Q: What does hybrid DFT (HSE06) give for substitutional Co on the Al site (Co_Al) in corundum (alumina) (charge +1, spin 1/2, about C3 symmetry, nucleus: Al with 6 O at 1.84 to 2.04 Å, 3.57 Å from the atom with the most spin, mean of 3 alike) (remark: the isotropic part lacks core polarization)?
A: The smallest-magnitude principal component of A(²⁷Al) is 0.99 MHz, the intermediate-magnitude principal value of the ²⁷Al hyperfine tensor is 1.09 MHz and the aluminum-27 A-tensor principal value with the largest magnitude is 2.81 MHz.

Q: What does hybrid DFT (HSE06) give for substitutional W on the Al site (W_Al) in wurtzite aluminum nitride (charge +1, spin 1, about C3v symmetry, nucleus: Al with 4 N at 1.89 to 1.91 Å, 3.26 Å from the atom with the most spin, mean of 3 alike) (remark: the isotropic part lacks core polarization)?
A: The smallest-magnitude principal component of A(²⁷Al) is 8.44 MHz, the intermediate-magnitude principal value of the ²⁷Al hyperfine tensor is 8.61 MHz and the aluminum-27 A-tensor principal value with the largest magnitude is 11.5 MHz.